orthorhombic terbium metaborate (space group Ibam, no. 72) by r2SCAN, Reuss's bound at 300 K => Reuss bulk modulus at 300 K by r2SCAN 147.0 GPa
trigonal Li3Pd2Tl4 (space group P-3m1, no. 164) by r2SCAN, Reuss's bound at 300 K => Reuss bulk modulus at 300 K by r2SCAN 50.0 GPa
monoclinic CaB2C16 (space group Cm, no. 8) by r2SCAN, Reuss's bound at 300 K => Reuss bulk modulus at 300 K by r2SCAN 30.5 GPa
cubic RuPdAs6 (space group Pn-3, no. 201) by r2SCAN, Reuss's bound at 300 K => Reuss bulk modulus at 300 K by r2SCAN 116.4 GPa